Computed values

| Formula | Symmetry | System | Method | Remark | Formation energy [eV] |
|---|---|---|---|---|---|
| V2MoCo | Fm-3m | neutral V-on-Co antisite, 32-atom cell, from the pure elements | GGA-PBEsol | - | -0.32 |
| Pd7Au6Sn3 | P4/mmm | neutral C interstitial, 32-atom cell, from the pure elements | r2SCAN+SOC | doubtful: it includes the strain energy of another functional's geometry | 4.21 |
| Al4Ni2CoTi | P4/mmm, tetragonal | neutral missing Al atom, 32-atom cell, from the pure elements | SevenNet-0 (machine-learned potential) | - | 1.71 |
| ordered Sn0.5Si1.5GeC | C2, monoclinic | neutral missing Si atom (site 2 of 2), 32-atom cell, from the pure elements | GGA-PBEsol | - | 3.00 |